Simulation summary

formula & space group & case & method & remark & result \\
\hline
ThVB4 & Cmmm & - & DFT-r2SCAN & without LO-TO splitting & highest zone-center phonon 897 cm⁻¹ \\
Ga5AlP6 & C222 & -2.4% biaxial strain in the (001) plane & GLLB-SC & - & hole mass (harmonic mean over directions) 0.272 m_e \\